First-principles data

Task: estimate the B3LYP-D4/C-PCM result for intermediate IM1 of aqueous-phase Si-N bond hydrolysis facilitated by H3PO4 in the Si3N4 model cluster Si(OH)3-NHSi(NH2)3 (3 further explicit waters, etchant at 1 mol/L, associative path; at this point: adduct).
Answer: Si(central)–N(leaving) bond length 1.740 angstrom

Task: estimate the PBEsol on HSE06 geometries result for C on N's site next to Sc on Al's site in wurtzite AlN [P63mc] (charge 0, spin 1/2, about C3v symmetry, nucleus: Al with 3 N at 1.88 to 1.90 Å and 1 C at 1.95 Å, 1.95 Å from the atom with the most spin, mean of 3 alike) (remark: the isotropic part lacks core polarization).
Answer: ²⁷Al isotropic hyperfine coupling constant -21.7 MHz and ²⁷Al anisotropic hyperfine constant b (A∥ = a + 2b) 1.52 MHz

Q: What does RPBE//r²SCAN+rVV10 give for the reaction O-H* + Hf(NMe2)4 → O-Hf(NMe2)3* + HNMe2 (first ligand exchange) on hydroxylated monoclinic HfO2(-111), with 2.3 terminal OH, 2.3 bridging OH and 2.3 H2O per nm² (lateral cell size 1.31 nm²) (remark: r2SCAN+rVV10 missed its lab check on barriers; a barrierless path may exist)?
A: The transition-state energy above the adsorbed reactants is 0.00 eV, the transition-state energy relative to the separated reactants is 2.57 eV and the reverse energy barrier from the product state before desorption is 0.93 eV.

Task: estimate the HSE result for Ga on Si's site near the interface of amorphous SiO2 on amorphous InGaZnO4 (model 2) (5.7 Å into the amorphous SiO2 from interface 1, at a site bonded to 4 O) (remark: one site in one model).
Answer: net spin magnetic moment in charge state 0 1 μ_B, nearest-neighbour distance of the Ga atom (Ga–O), q = 0 1.786 angstrom, net atomic charge on the Ga atom from IAO population analysis, charge state 0 1.26 e and max. Hirshfeld spin per atom (O, q = 0) 0.72 μ_B

Task: estimate the DD-PBE0 on HSE06 geometries result for Li on Ga's site next to Mn on Ga's site in wurtzite GaN [P63mc] (charge -2, spin 2, about Cs symmetry, nucleus: Ga with 4 N at 1.93 to 1.96 Å, 3.23 Å from the atom with the most spin, mean of 2 alike) (remark: the isotropic part lacks core polarization).
Answer: Fermi contact term for ⁶⁹Ga 13.2 MHz and axial hyperfine coupling constant b of ⁶⁹Ga (with A∥ = a + 2b) 0.73 MHz

Q: What does harmonic transition-state theory on rev-vdW-DF2 give for the reaction MoCp2Cl2* → Mo(cyclo[CCHCHCHCH])CpCl2* + H* on Mo(110) precovered with 1.7 (Cp) per nm² (1.75 nm² cell) (remark: this method missed its lab check on clean surfaces' barriers; an adsorbed state may be short-lived; the barrier may be too low, as DFT didn't follow the whole path; may be too fast, as any rise to the separated fragments isn't counted)?
A: The 200 °C forward rate constant, log10(k/s⁻¹) is 11.1, the 300 °C forward rate constant, log10(k/s⁻¹) is 11.4 and the 400 °C forward rate constant, log10(k/s⁻¹) is 11.6.

Q: What does PBEsol ΔSCF on r²SCAN geometries give for a Ti atom (bonded to 5 N at 1.99 to 2.17 Å and 1 Cl at 2.69 Å; bonded to the added Cl; in the electrode's outer plane against the amorphous HfO2) at Cl on O's site (2.4 Å into the amorphous HfO2 from the electrode's outer plane) in a stack of metal-insulator-metal stack of amorphous HfO2 and amorphous SiO2 with TiN(001) electrodes (oxygen excess of 1.7 nm⁻²) (remark: atoms' shifts narrowly missed their lab check; one small model of the interface; the stack has a lower, rebuilt form; includes a wider rearrangement of the stack)?
A: The Ti 2p3/2 BE (vs. EF, calibrated to one measured line) is 455.56 eV, the Ti 2p core-level shift relative to the mean binding energy inside the defect-free electrode is -0.01 eV, the ΔE_init(Ti 2p) relative to the mean binding energy inside the electrode of the defect-free cell is 0.02 eV and the ΔEB(Ti 2p), final-state component, with zero at the mean line inside the electrode of the defect-free stack is -0.03 eV.

Task: estimate the HSE06 on r²SCAN geometries result for a Zn atom (bonded to 4 O; 2.39 Å from the defect) at interstitial H (charge -1; as a hydroxyl; nearest metals Zn at 2.4 Å, Zn at 2.4 Å, Zn at 2.5 Å, Zn at 2.8 Å and In at 2.9 Å) in amorphous In-Ga-Zn oxide (In:Ga:Zn = 1:1:2) (remark: such values missed their lab check; a learned potential made the glass; it may ionize in a larger cell; metals trap two of the electrons, and in HSE06 such forms are almost never as stable as charge +1; includes a lasting rearrangement of the glass).
Answer: ⁶⁷Zn NMR quadrupolar coupling parameter C_Q -21.5 MHz

Q: What does HSE06 ΔSCF on r²SCAN+rVV10 geometries give for a Hf atom (in a molecule with no bond to the surface; bonded to 3 N and 5 C) of intact adsorbed HfCp(NMe2)3 on pristine MgO(100) (adsorption density 0.71 nm⁻²) (remark: not checked against measurements; less sure for a transition metal in a compound)?
A: The shift in Hf 4f7/2 binding energy from that of Hf bound to 3 N and 5 C in tris(dimethylamido)cyclopentadienylhafnium vapour is 0.47 eV.

Task: estimate the DD-r²SCAN result for sulfur on the oxygen site complexed with tin on the silicon site in α-quartz silica [No. 154] (total magnetic moment 1 μB for q = +1 and 0 μB for q = 0) (remark: such values missed their lab check).
Answer: emission FWHM at 0 K for electron capture in charge state +1 0.57 eV and emission FWHM at 0 K for hole capture in charge state 0 0.55 eV

Task: estimate the r²SCAN result for an O atom (bonded to 1 In, 2 Ga and 1 Zn; 2.79 Å from the defect) at an O vacancy holding one H (charge -1; as H on metal; the missing O was bonded to 1 In, 1 Ga and 2 Zn; nearest metals Zn at 1.6 Å, Ga at 1.7 Å, Zn at 2.0 Å, In at 2.6 Å and Zn at 3.2 Å) in In-Ga-Zn oxide (amorphous, 4:2:3 metal atomic ratio) (remark: not checked against measurements; a learned potential made the glass; it may ionize in a larger cell; metals trap two of the electrons, and in HSE06 such forms are almost never as stable as charge +1; without the cell's charged background, about 0.2 eV higher per unit of positive charge; with the core hole its sign may differ).
Answer: ΔEB(O 1s, initial state) with respect to the pristine-film O average 0.73 eV and O 1s BE shift (initial state only, same atom, defective minus pristine) -0.24 eV

Task: estimate the HISS result for H_O (one H on an O site) in amorphous In-Si-Zn oxide with In:Si:Zn = 3:1:2 (remark: a learned potential made the glass; not checked against measurements).
Answer: σ over sites of the lowest single-hop barrier for metal-bonded H to hydroxyl, charge +1 0.32 eV and standard deviation of the easiest single hop's barrier height over sites, for H hopping from metal to metal in charge state +1 0.66 eV

Q: What does r²SCAN on r²SCAN+rVV10 geometries give for a surface Ni atom (bonded to 4 Si, and to Cl of the adsorbate; 0.2 Å above the adsorbate-free surface's top heavy atom) beside intact adsorbed SiMe2Cl2 on bare NiSi(010), in the setting Pnma, whose b is the shortest axis (coverage 0.89 per nm²) (remark: the thin slab distorts; the surface is metastable, as it has a lower form; at best metastable, as a reacted form is lower)?
A: The Bader effective charge of nickel in the ground state is -0.38 e and the final-state partial charge on Ni from Bader analysis, including the charge of the core hole is 0.01 e.

Q: What does r²SCAN+rVV10 give for a single Mn adatom on Ru(0001) under 3% of biaxial compression (remark: not checked against measurements)?
A: The hopping diffusion barrier E_hop along the lowest-barrier direction is 0.117 eV.

Q: What does rev-vdW-DF2//r²SCAN+rVV10 give for the reaction Pb* + F* + HI(g) → PbI* + HF(g) at a top Pb atom (originally bonded to 7 F) on β-PbF2(111) surface (A = 1.35 nm² per surface cell) (remark: not checked against measurements; may include a rearrangement of the surface)?
A: The reaction energy of the ligand's uptake is -0.17 eV.

Task: estimate the RPBE//rev-vdW-DF2 result for Al(CH3)3 on NiAl(110) with mixed Al/Ni termination and a dmap precoverage of 2.4 per nm² (1.64 nm² cell, dmap: 1-dimethylamino-2-propoxide) (remark: the same calculation in rev-vdW-DF2 missed its lab check on clean surfaces; the layer has a lower arrangement that the search missed; the clean surface's cell may differ in width; it binds differently on the clean surface).
Answer: adsorption energy difference from the bare surface (positive if weaker) 0.22 eV

Q: What does r²SCAN give for bismuth on a lattice site complexed with carbon on a lattice site in alpha-germanium (total magnetic moment 1 μB for q = 0 and 0 μB for q = -1) (remark: one charge would lose its carrier to a band; from an extrapolated curve; such values missed their lab check)?
A: The Franck–Condon shift dFC in charge state -1, from the geometry of charge state 0 is 0.04 eV and the Huang–Rhys factor on the q = -1 potential energy surface, starting from the q = 0 structure is 2.9.

Task: estimate the PBE0-D3(BJ)/SMD//B3LYP-D4 result for aqueous-phase Hf–O bond breaking by H3PO4 in the Hf(OH)3-OY(OH)2(H2O) cluster modelling doped or mixed-composition HfO2 (with 3 extra explicit water molecules and 1 M etchant, route where the new group first attaches to the metal) (remark: this method missed its lab check; the metal has fewer neighbors than in many solids, so may react far more easily than its film; the metal may hold too few waters; ωB97M-V's barriers on metals are below measured ones; forms with a further bridge, which can be much lower, were left out).
Answer: free energy of activation ΔG_act (25 °C, max. rise from reactants or any prior minimum, even off-path) 51.9 kJ/mol and log10 of the reaction rate per bond in 1/s from the Eyring equation at 25 °C with 1 M etchant 3.7

Task: estimate the PBEsol ΔSCF on r²SCAN geometries result for boron on the silicon site complexed with yttrium on the hafnium site in hafnon (hafnium silicate) (charge 0, atom: Y with 8 O at 2.18 to 2.64 Å, part of the defect) (remark: such values missed their lab check, which had only other elements).
Answer: Y 3d core-level binding energy shift relative to substitutional Y on the Hf site in charge state -1 0.76 eV

Q: What does ωB97M-V/SMD//B3LYP-D4 give for the second transition state in the aqueous cleavage of the Si-N bond of Si(NHSiH3)2(NH2)-NHSiH3 (a silicon nitride cluster model) by OH⁻ with N(CH3)4⁺ (3 further explicit waters, etchant at 1 mol/L, its parts already together, associative path; at this point: H transfer)?
A: The Si-N Wiberg bond order (bond to the leaving group) is 0.45, the intrinsic atomic orbital partial charge on the central silicon atom is 1.69 e and the leaving-nitrogen IAO charge is -1.03 e.

Q: What does HSE give for sulfur on a lattice site complexed with hydrogen at an interstitial site in c-silicon (charge-state-specific ground-state geometry)?
A: The lowest principal elastic dipole moment at charge 0 (positive sign: defect expands the lattice) is 1.8 eV, the middle principal value of the elastic dipole tensor Pij at q = 0 (positive = expands the crystal) is 1.8 eV and the highest principal component of the elastic dipole tensor, P_max (charge state 0, positive for expansion of the host) is 3.6 eV.

Task: estimate the optB88-vdW//rev-vdW-DF2 result for the reaction cyclo[C(O)CCH2CH2CHCCH2CH2]* → cyclo[C(O)CCHCH2CHCCH2CH2]* + H* on Pt(111) (remark: the same calculation in rev-vdW-DF2 missed its lab check).
Answer: activation barrier relative to the adsorbed reactant 0.57 eV

Q: What does PBEsol on r²SCAN geometries give for Zn_i in amorphous Zn2SiO4 (charge state 0, averaged over the lowest-energy site in each cell) (remark: not checked against measurements; a learned potential made the glass; charge or spin leaves the guest in some cells)?
A: The E_sol vs. bulk Zn is 0.33 eV and the insertion energy relative to an isolated Zn atom is -1.25 eV.

Task: estimate the PW6B95-D3(BJ)//ωB97X-D3(BJ) result for the gas-phase oxygen transfer MoBr4 + N2O → MoOBr4 + N2 (remark: the same calculation in ωB97M-V missed its lab check on activation energies; spin-contaminated; a far lower saddle may exist).
Answer: ΔH‡(298 K) relative to separated reactants on the singlet surface 133.5 kJ/mol

Q: What does GGA-PBEsol give for randomly placed La atoms on Al sites in Al2La [Fd-3m] (5.9 per 100 lattice sites, or 9% of the Al sites) (remark: from only two cells)?
A: The r.m.s. atomic displacement √⟨u²⟩ relative to the lattice sites is 0.15 angstrom and the maximum principal strain across cells, referenced to the volume-matched perfect crystal, with an uncertainty of up to 2 percentage points is 0.5 %.

Task: estimate the harmonic transition-state theory on optB88-vdW//rev-vdW-DF2 result for the reaction Ti(N(CH3)2)3(Cp)* → Ti(N(CH3)2)3* + (Cp)* on Si-terminated C54-TiSi2(111) precovered with 3.3 N(CH3)2 per nm² (lateral cell area: 1.82 nm²) (remark: the same calculation in rev-vdW-DF2 missed its lab check on clean surfaces' barriers; may be too fast, as any rise to the separated fragments isn't counted).
Answer: 200 °C forward rate constant, log10(k/s⁻¹) -12.5, 300 °C forward rate constant, log10(k/s⁻¹) -8.3, 400 °C forward rate constant, log10(k/s⁻¹) -5.4 and log10(reaction probability per collision from the gas) at 300 °C, site blocking by the layer ignored -18.8

Q: What does CCSD(T)//ωB97X-D3(BJ) give for gaseous P(NHMe)3 (name: tris(methylamino)phosphine) (remark: not checked against measurements)?
A: The vertical ionization potential is 7.99 eV and the adiabatic ionization potential is 7.15 eV.

Task: estimate the r²SCAN result for cadmium on the hafnium site in hafnium carbide [No. 225].
Answer: partial charge on cadmium from Bader analysis 0.87 e, μ(Cd) 0 μ_B, defect relaxation volume 3.8 Å^3 and shortest cadmium-carbon distance 2.43 angstrom

Task: estimate the PBEsol ΔSCF on r²SCAN geometries result for interstitial Rh in 4H-SiC [P63mc] (4H polytype, charge +3, atom: Si with 4 C at 1.76 to 2.01 Å and 1 Rh at 2.18 Å, 2.2 Å from the defect) (remark: such values missed their lab check; the frozen core may make Si's shifts 10 to 20% too large).
Answer: Si 2p BE shift referenced to the same crystallographic site in the pristine host 1.87 eV and Si 2p BE shift referenced to the mean over Si sites in the pristine host 1.89 eV

Task: estimate the ωB97X-D3(BJ) result for the gas-phase adduct of RhCl3 with SiHCl3 preceding the silylation step that forms Rh(SiCl3)Cl2 and HCl (singlet spin state).
Answer: separation of the hydrogen and chlorine atoms between which the reaction forms a bond 2.26 angstrom and bond order (Mayer) of the H–Cl bond formed on going from reactants to products 0.06

Q: What does r²SCAN give for an O atom (bonded to 3 In and 1 Ga; 3.33 Å from the defect) at an O vacancy (charge 0; the missing O was bonded to 2 In and 2 Ga; nearest metals Ga at 1.5 Å, In at 1.8 Å, In at 2.2 Å, Ga at 2.5 Å and Ga at 3.7 Å) in In-Ga-O in the amorphous phase (In:Ga at. ratio 1:2) (remark: such values missed their lab check; a learned potential made the glass)?
A: The electric quadrupole coupling constant C_Q of the O-17 nucleus is 2.81 MHz and the ηQ is 0.57.

Q: What does PBEsol ΔSCF on r²SCAN+rVV10 geometries give for a C atom (in C2H6Ga; bonded to 3 H and Ga; C-Ga 1.94 Å) of reacted GaMe3 (split into C2H6Ga (on O) and CH3 (on Ga)) on bare (010) face of beta-Ga2O3 (adsorption density 0.73 nm⁻²) (remark: its lab check passed, but had no case like this; the surface is metastable, as it has a lower form; other products may be lower)?
A: The EB(C 1s) (adsorbate-free surface E_vac = 0, calibrated to one experimental line) is 289.39 eV.